Calculations on HgGaBr4 (P-1) (at 1.5 GPa) with r²SCAN+D3(BJ) yield a calculated minimum direct band gap of 2.820 eV.